When the reaction Si-Si + HF → Si-F + H-Si of one molecule with one Si-Si bond in a-Si:H with 10 at.% H (H₁₂Si₁₀₈ model) (for one 2.36 Å bond taken as typical, between an attacked Si with 4 Si nearest neighbours and a leaving Si with 4, at 88°, 102° and 111° to the bond) is calculated with rev-vdW-DF2 on r2SCAN+rVV10 geometries (remark: barely checked against measurements; a learned potential made the glass; probably about 0.2 eV too low, to judge by coupled cluster on molecules; the highest of 2 saddles), the activation energy relative to the molecule's lowest-energy state next to the bond is 0.82 eV.

We ran r2SCAN on HSE06 geometries on Mn incorporated on the In sublattice (Mn_In) in cubic diindium trioxide (charge 0, spin 2, on the In site with 6 O at a mean 2.19 Å, about C2 symmetry, nucleus: In with 6 O at 2.14 to 2.20 Å, 3.39 Å from the atom with the most spin, mean of 2 alike) (remark: the isotropic part lacks core polarization) and found that its Fermi contact hyperfine parameter a of ¹¹⁵In is 13.3 MHz and its ¹¹⁵In anisotropic HF coupling A_aniso (A∥ = A_iso + 2A_aniso) is 0.49 MHz.

We ran r2SCAN+rVV10 on the reaction O-H* + SiH3Cl → O-SiH3* + HCl on methylated a-SiO₂ (SiOCH model) with 2.8 Si-CH₃ and 1.4 OH per nm² (1.45 nm² supercell) (remark: one patch of a glass that a learned potential made; the slab may have a lower form) and found that its H–Cl separation at the saddle point for the bond that forms is 2.16 angstrom, its Si–O separation at the saddle point for the bond that forms is 1.94 angstrom, its O–H separation at the saddle point for the bond that breaks is 0.98 angstrom, its Si–Cl separation at the saddle point for the bond that breaks is 2.28 angstrom, its lower limit of the transition-state imaginary frequency is 161 1/cm and its ΔE_ZPE of the transition state with respect to the isolated reactants is 0.05 eV.

When the type A step (close-packed edge, {100}-type riser) between (111) terraces of cobalt disilicide (fluorite phase, 8-coordinate Si atom (bond cutoff 2.76 Å) on the unreconstructed (223) vicinal surface, steps one trilayer high, 15.2 Å wide terraces capped by a full Si–Co–Si trilayer, edge termination favoured by PBEsol at midpoint chemical potentials, Si-rich by 1 atom per repeat compared with crystal and terraces, with minimum coordination 5 at Si) is calculated with PBEsol, the displacement u⊥ from the bulk lattice site (normal to the vicinal plane, positive outwards) is 0.04 angstrom and the average relative bond-length change Δd/d_bulk is 0.1 %.

We ran r2SCAN+rVV10 on a slab of Si₀.₅Ge₀.₅(100)-(2×1) with each dimer atom's dangling bond saturated by one H and a further 6.5 O atoms adsorbed per nm² (1.23 nm² surface cell) (remark: a rebuilt layer, which a real surface needn't reach; one random arrangement of the alloy; this method missed its lab check on level shifts) and found that its E_VBM − E_vac for the upper half of the slab is -5.31 eV and its vacuum-referenced CBM projected on the upper half of the slab is -3.59 eV.

When gaseous Zr(NH2) (name: amidozirconium) is calculated with ωB97M-V//ωB97X-D3(BJ) (remark: a ground state's spin is unsure; not a one-electron transition, so may not be a spectrum's first strong band), the negative-ion energy change on relaxing from the neutral's geometry is -0.07 eV.

We ran r2SCAN+rVV10 on the reaction O-H* + MoO2Cl2 → O-MoO2Cl* + HCl (first ligand exchange) on a-InGaZnO₄ with 6.9 OH/nm² (1.16 nm² surface cell) (remark: one patch of a glass that a learned potential made) and found that its ΔZPE‡ (transition state minus adsorbed state) is -0.15 eV, its zero-point correction to ETS, with the separated reactants as the zero of energy is -0.11 eV, its zero-point vibrational energy (ZPVE) correction to the adsorption energy of the reactant before it reacts is 0.04 eV and its zero-point correction to ΔE_rxn, from the separated reactants to the separated products is -0.11 eV.

We ran HSE06 on a Rh interstitial defect (Rhᵢ) in β-trisilicon tetranitride (spin-polarized, total moment 0 μB at charge state -1 and 1 μB at charge state -2) (remark: one charge is never the lowest (negative U)) and found that its mass-weighted structural difference ΔQ = (Σ mi ΔR_i²)^½ between charge states -1 and -2 is 2.31 amu^½ Å and its maximum ionic displacement between the -1 and -2 charge states is 0.17 angstrom.

We ran ωB97M-V//ωB97X-D3(BJ) on the gas-phase dissociative electron attachment e⁻ + pyridazine → C4H3N2 (SMILES [c]1ccnnc1) + H⁻ (remark: not checked against measurements) and found that its thermodynamic threshold energy at 0 K is 4.05 eV.

When the Σ5 (310)[001] symmetric tilt grain boundary in bcc W is calculated with r2SCAN, the minimum W-W internuclear distance is 2.57 angstrom.

We ran optB88-vdW//rev-vdW-DF2 on the AlF dissociation step on Al-terminated Al₃Ti(110) (AlF(a) → Al(a) + F(a)) (remark: the same calculation in rev-vdW-DF2 missed its lab check) and found that its barrier height from the adsorbed reactant to the transition state is 0.69 eV and its transition-state level on the energy profile, with the gas-phase reactant as zero is -1.08 eV.

We ran ωB97M-V//ωB97X-D3(BJ) on the gas-phase dissociation Ir(EtCp)(CO)2⁺ → Ir(EtCp)(CO)⁺ + CO (remark: not checked against measurements; far from the other functionals) and found that its dissociation energy at 0 K is 2.31 eV.

When an O atom (bonded to 3 In and 1 Zn; 2.82 Å from the defect) at an O vacancy holding one H (charge +1; as H on metal; the missing O was bonded to 1 In and 3 Zn; nearest metals Zn at 1.7 Å, In at 2.2 Å, Zn at 2.4 Å, Zn at 2.5 Å and In at 3.3 Å) in amorphous In-Zn oxide (In:Zn = 1:1) is calculated with HSE06 on r2SCAN geometries (remark: such values missed their lab check; a learned potential made the glass), the electric quadrupole coupling constant C_Q of the O-17 nucleus is 2.57 MHz.

When the aqueous equilibrium [NbO(OH)3(H2O)2] + HSO4⁻ + H⁺ ⇌ [Nb(SO4)(OH)3(H2O)2] + H2O (ligand, in any protonation state: sulfate) is calculated with ωB97M-V/C-PCM//B3LYP-D4 with no outer waters and a literature proton hydration energy (remark: not checked against measurements, and ωB97M-V/SMD's mean absolute error on binding constants is 8.1 log units), the decadic logarithm of Keq at 25 °C is 1.2.

When Al₀.₇₅Sc₀.₂₅N with 12.5% cation-site Ti doping compensated by 4.17% cation-site vacancies in the layered-hexagonal (h-BN-type) phase, layers held planar (fully relaxed Al₂₈Sc₁₂Ti₆N₄₈ supercell, one special quasi-random structure) is calculated with HSE06 on r2SCAN+rVV10 geometries (remark: not checked against measurements), the VBO vs. wurtzite phase, anion-site alignment is 0.65 eV and the ΔCBM vs. wurtzite, anion alignment is -0.24 eV.

We ran PBE0-D3(BJ) on r2SCAN+rVV10 geometries on one Ne atom in amorphous organosilicate dielectric (SiCOH) with a CH₂ bridge fraction of 0.25 (model composition Si₃₂C₁₆O₄₈H₃₂) (site: bottleneck of one cell, ring atoms: 8 Si, 2 C, 6 O, center to nearest atom of undisturbed glass: 1.51 Å, closest contact: Ne–H 2.34 Å) (remark: not checked against measurements; the glass is a bond-switching model) and found that its permeation activation energy EP (maximum along the most favorable pathway through the glass, measured from the free gas) is 0.28 eV and its percolation barrier for diffusion through the glass, measured from the deepest site is 0.35 eV.

We ran r2SCAN-D4/SMD//B3LYP-D4 with no outer waters on the aqueous conversion of [Fe(C2H4NO2)(H2O)4]⁺ (octahedral, quintet, ligand bound by 1 amine N and 1 carboxyl O) to [Fe(C2H4NO2)(H2O)3]⁺ (trigonal bipyramidal, quintet, ligand bound by 1 amine N and 1 carboxyl O) (balanced by liquid water; ligand, in any protonation state: glycinate) (remark: not checked against measurements) and found that its standard ΔG at 25 °C is 13.9 kJ mol⁻¹.

We ran r2SCAN on a H interstitial defect (Hᵢ) in ordered Hf₀.₅Zr₀.₅O₂ [Pc] (polar orthorhombic phase, Hf and Zr in alternate (001) planes, charge +1, C1 symmetry, local vibrational mode: the 3rd highest of 3, a bend or wag of H across its bond to O) (remark: may lie within the host's longitudinal optical band) and found that its harmonic wavenumber ν̃ is 827 1/cm and its harmonic frequency ω with an O atom 0.97 Å away from the defect's H labeled as ¹⁸O instead of ¹⁶O is 825 1/cm.

We ran rev-vdW-DF2 on CNH adsorbed on Si-terminated C49-TiSi2(021) (axes a < c < b) (remark: this method missed its lab check) and found that its formation energy w.r.t. CH₄(g) + NH₃(g) + H₂(g) is 1.66 eV.

We ran HSE06 + Boltzmann transport with a constant relaxation time on TiPdGe [Pnma] (r2SCAN structure, axes b < a < c) (remark: the same calculation in r2SCAN missed its lab check on Hall coefficients for a constant mean free path; its Fermi surface is small, so slight doping could change this greatly; this method found a gap on its coarse mesh, which may be false) and found that its ordinary low-field Hall coefficient RH for B ∥ a at 295 K (negative for electrons) is 125 ×10⁻¹⁰ m³/C, its ordinary low-field Hall coefficient RH for B ∥ b at 295 K (negative for electrons) is 89.8 ×10⁻¹⁰ m³/C, its ordinary part of the weak-field Hall coefficient at 295 K for H//c (RH < 0 if electron-like) is 74.8 ×10⁻¹⁰ m³/C and its ordinary Hall effect (OHE) coefficient averaged over orientations at 295 K (weak field, negative for electrons) is 96.6 ×10⁻¹⁰ m³/C.

We ran r2SCAN on a Zn atom (neighbours O at 1.93, 1.93, 1.98 and 2.01 Å; nearest metal Zn at 2.84 Å; 4.86 Å from the defect) at an O vacancy (charge +1; the missing O was bonded to 1 In and 2 Zn; nearest metals In at 1.4 Å, Zn at 2.5 Å, Zn at 2.8 Å, In at 3.0 Å and Zn at 3.2 Å) in amorphous oxide with a metal composition of In:Ga:Zn = 2:1:3 (remark: a learned potential made the glass; this form is never the stable one in HSE06) and found that its s-orbital spin population in the atom's PAW sphere is 0.004 electrons, its p contribution to the atom's net spin in its projector augmented-wave (PAW) sphere is 0.006 electrons and its atomic d spin population ρd within the PAW radius is 0.004 electrons.

When gaseous ReO(OMe)⁻ (doublet, anion of: methoxooxorhenium) is calculated with ωB97X-D3(BJ), the ZPVE is 1.183 eV and the highest ν_harm is 3038 1/cm.

We ran HSE06 on vanadium (V, which isn't a vacancy) on Ti's site in anatase TiO2 [I41/amd] (with the pure elements as reservoirs) (remark: a hybrid suits this metal reservoir poorly; not checked against measurements) and found that its formation energy with the Fermi level at midgap is 1.84 eV, its ground-state defect charge for EF − EV = Eg/2 is 1 e, its formation energy E_f of the defect with charge +1 for a Fermi level at the top of the valence band is 0.00 eV, its formation energy E_f of the defect with charge 0 for a Fermi level at the top of the valence band is 2.09 eV and its formation energy E_f of the defect with charge -1 for a Fermi level at the top of the valence band is 4.97 eV.

When interstitial H in zinc-blende AlAs [F-43m] (charge -1, C2v symmetry, local vibrational mode: the highest of 4) is calculated with r2SCAN (remark: the cell may be too small), the proportion of the vibrational mode's kinetic energy localised on the hydrogen of the defect is 0.99 and the angle between ⟨110⟩ and the displacement of the defect H atom is 2 deg.

When the gas-phase dissociation CF3OCF=CF2 → CF3O + C2F3 (parent molecule: perfluoro(methyl vinyl ether)) is calculated with ωB97M-V//ωB97X-D3(BJ) (remark: not checked against measurements), the BDE at 0 K is 4.81 eV.

When the half-way point of a 1/3[11̄00] shear on the (0001) plane of a random hcp Ti₀.₈₃₃Al₀.₁₆₇ alloy (no solute enrichment or depletion) is calculated with RPBE on r2SCAN geometries (remark: not checked against measurements), the GSFE is 294 mJ/m².

We ran ωB97M-V//ωB97X-D3(BJ) on the dissociative attachment process e + InHI → H⁻ + InI in the gas phase (remark: not checked against measurements) and found that its thermodynamic threshold energy at 0 K is 0.15 eV.

When the [FeF₂(H₂O)₄]⁺/⁰ couple in water is calculated with r2SCAN-D4/SMD//B3LYP-D4 with no outer waters and a literature proton hydration energy (remark: the same calculation in ωB97M-V/SMD missed its lab check; the method's mean absolute error on like measurements is 0.26 V), the standard electrode potential relative to the standard hydrogen electrode (SHE) is 0.01 V.

We ran r2SCAN+rVV10 on P21/c-phase ZrO₂ doped with tin (6.25% of cations) and containing uncompensated oxygen vacancies (3.12% of oxygen sites) (fully relaxed Zr₃₀Sn₂O₆₂ supercell, one special quasi-random structure) (remark: not checked against measurements) and found that its mean static k value at fixed strain is 21.2, its ε∞ (mean) is 5.12, its lowest principal low-frequency permittivity at constant strain, electronic plus ionic is 17.6, its median principal value of the static relative permittivity tensor, constant strain is 22.1 and its largest principal low-frequency dielectric constant, clamped (fixed strain) is 23.8.

We ran r2SCAN on Li incorporated on the C sublattice (Li_C) in 4H-carborundum (4H structure, lithium shifted off the quasicubic carbon site to an interstitial-like position next to the vacancy, charge state -1) and found that its Li–Si distance for the 3rd nearest Si atom among the neighbors of Li and of its initial site is 2.19 angstrom, its k_stretch(Li–Si) for the 3rd closest Si to Li among those adjacent to it or to its initial site is 5.9 eV/Å², its Li–Si distance (4th to 6th nearest Si among the neighbors of Li and of its initial site) is 2.45 angstrom, its longitudinal spring constant between lithium and its 4th through 6th nearest silicon atoms among the neighbors of its relaxed and initial positions is 2.9 eV/Å², its 7th shortest Li···Si contact distance among Si atoms adjacent to Li or to its initial position is 2.71 angstrom and its radial force constant for the 7th shortest Li–Si contact (counting Si atoms neighbouring Li or its unrelaxed site) is 1.2 eV/Å².

When gaseous IrI4⁺ (singlet, cation of: iridium tetraiodide) is calculated with ωB97X-D3(BJ), the distance between the central Ir atom and a coordinating I atom is 2.445 angstrom, the min ∠I-Ir-I is 109 deg and the maximum I–Ir–I valence angle is 110 deg.

We ran rev-vdW-DF2 on the band of the scissor of NH2 bonded to Al (the higher in wavenumber of 2 such; 2 modes per cell) on AlN(0001), with NH2 on three in four of the top Al atoms and NH3 on the rest (1.0 nm² cell) (remark: not checked against measurements; the slab has an unscreened polarization field) and found that its out-of-plane IR intensity per cell is 0.0 km/mol.